Calculated properties

V-doped 2H-MoTe₂ (P63/mmc, 12.5% of Mo sites substituted, 1.6×10²¹ cm⁻³), layered bulk, neutral dopants in a periodic supercell, undoped r2SCAN+rVV10 lattice parameters, without SOC by TASK on r²SCAN+rVV10 geometries (remark: not checked against measurements; its carriers are neither clearly free nor bound; the valence band edge is ill-defined) => mean energy of the majority-spin V d level in the valence band (above the valence band edge) -0.88 eV, bottom of the majority-spin V d level in the valence band (above the valence band edge) -1.74 eV, top of the majority-spin V d level in the valence band (above the valence band edge) -0.17 eV, filling of the majority-spin V d level in the valence band 100 %, share on V of the majority-spin V d level in the valence band 30 %
the reaction CH3OH* → CH3O* + H* on Mo(321) precovered with 1.8 acac per nm², 1.67 nm² cell, acac: acetylacetonate by r²SCAN+rVV10//rev-vdW-DF2 (remark: the same calculation in rev-vdW-DF2 missed its lab check on clean surfaces' barriers; the layer has a lower arrangement that the search missed; the clean surface's cell may differ in width) => energy of the transition state less that on the clean surface, both relative to the gas -0.10 eV
ZrSiO4 [I41/amd], vacancy of Si, net spin 1 μB at charge -1 and 0 μB at charge -2, in a metastable form at charge -2 by DD-r²SCAN (remark: one charge is never the lowest (negative U); one vibration describes it poorly; such values missed their lab check) => Huang Rhys factor (charge -1, from the geometry of charge -2) 89, effective phonon energy (charge -1, along the -1/-2 configuration coordinate) 24 meV, Huang Rhys factor (charge -2, from the geometry of charge -1) 55, effective phonon energy (charge -2, along the -1/-2 configuration coordinate) 29 meV, emission width at 0 K (electron capture at charge -1) 0.48 eV, emission width at 0 K (hole capture at charge -2) 0.54 eV
hexagonal Ru [No. 194], foreign Co atom on the (0001) crystal face, Co incorporated substitutionally in the Ru edge row of the close-packed B ledge (triangular riser), line density 1/(8.1 Å), unreconstructed (011̄9) vicinal face, terraces of mean width 10.5 Å bounded alternately by A and B ledges by PBEsol => magnetic moment of Co 1.3 μB